DFT results

Q: What does PBE+D3(BJ) give for a freestanding sheet of SbTaSe4 (space group Cm) (1L)?
A: The vacuum work function is 5.36 eV.

Task: estimate the GGA-PBEsol result for the In3GaTe4(010) surface (space group P-1) (t_film = 20.9 Å).
Answer: vacuum work function 4.11 eV

Task: estimate the GGA-PBEsol result for the alpha-WP2(100) surface (t_film = 3.7 Å).
Answer: vacuum work function 4.73 eV

Q: What does GGA-PBEsol give for a thin (110)-oriented layer of Li (roughly 11 Å in thickness, outermost Li sites occupied by Cd)?
A: The vacuum work function is 3.93 eV.

Task: estimate the GGA-PBE result for a sheet of TaWSe4.
Answer: vacuum work function 5.29 eV

Task: estimate the GGA-PBE result for the FeNiSi2(100) surface (space group P2_1) (t_film = 8.9 Å) (remark: doubtful).
Answer: vacuum work function 4.57 eV

Q: What does GGA-PBE give for the (010) surface of PbSn3O8 (space group Cmmm) (3.5 Å film)?
A: The vacuum work function is 6.30 eV.

Q: What does r²SCAN give for the Be(11-20) surface (space group P6_3/mmc) (t_film = 10.2 Å)?
A: The vacuum work function is 3.99 eV.
As measured, Be (P63/mmc) has a work function of 4.98 eV (thermionic).

Q: What does PBE+D3 give for the AgAl(10-11) surface (space group R-3m) (t_film = 10.2 Å)?
A: The vacuum work function is 4.06 eV.

Task: estimate the GGA-PBEsol result for P(Se) in a sheet of Ti4S4TeSe3 (on 1 of 9 sublattice sites) (remark: doubtful).
Answer: vacuum work function 5.47 eV

Task: estimate the r²SCAN result for the Fe3CoB2(110) surface (space group Fmm2) (t_film = 5.3 Å) (remark: doubtful).
Answer: vacuum work function 4.16 eV

Q: What does GGA-PBEsol give for the L12 AgPt3(111) surface (t_film = 9.1 Å)?
A: The vacuum work function is 5.43 eV.